Formula & Functional & Computed direct gap E_g^dir [eV] \\
\hline
beta-Ni2P2O7 & r2SCAN+U & 4.10 \\